Calculated properties

TaB2 (Pmmn) / BEEF-vdW / θD^el 586.1 K [lab value: TaB2 (P6/mmm): Debye temperature 545 K]
Sc3InN4 (Pmmm) / DFT-PBEsol / θD^el 728.6 K
TiNiAl2 (P4/mmm) / DFT (r2SCAN) / θD^el 579.5 K
CuPtAg4 (C2/m) / DFT-PBEsol / θD^el 240.5 K
Zr2MoAg (P4/mmm) / DFT-PBEsol / θD^el 254.7 K
AgZn2I5 (P1) / MACE-MPA-0+D3(BJ) (machine-learned potential) / θD^el 113.9 K
TaAgPtZn (I-4m2) / DFT-PBEsol / θD^el 225.0 K
CsKAgF5 (Pmmm) / PET-MAD-S 1.6 (machine-learned potential) / θD^el 158.3 K
Be3Zn5S5Se3 (P3m1) / DFT-PBEsol / θD^el 369.7 K
Sr4PbTe5 (I4/m) / DFT-PBEsol / θD^el 197.2 K
V5Pt (Cmmm) / DFT-PBEsol / θD^el 411.6 K
Sr2HgF6 (Immm) / DFT-PBEsol / θD^el 266.6 K
RbAu3S2 (P-3m1) / DFT-PBEsol / θD^el 99.05 K
Na2AsPS4 (P1) / PET-OMat-S (machine-learned potential) / θD^el 229.9 K
La2P (Pnnm) / hybrid DFT (HSE06) / θD^el 200.7 K
Cd4SSe2Te (I-4) / DFT-PBEsol / θD^el 182.1 K
PtPd2Li (P4/mmm) / hybrid DFT (HSE06) / θD^el 277.7 K
Hf2AgIn (P4/mmm) / hybrid DFT (HSE06) / θD^el 234.0 K
RuW3O8 (Immm) / PET-OMAD-S (machine-learned potential) / θD^el 486.3 K
NiCuBi2 (P-3m1) / DFT-PBEsol / θD^el 222.3 K
La2TaNbS8 (C2) / PET-MAD-S 1.6 (machine-learned potential) / θD^el 279.9 K
Y2S2Te (P-3m1) / DFT-PBEsol / θD^el 259.0 K
ScAuO2 (R-3m) / BEEF-vdW / θD^el 319.9 K
AgCuBi (C2/m) / DFT-PBEsol / θD^el 159.8 K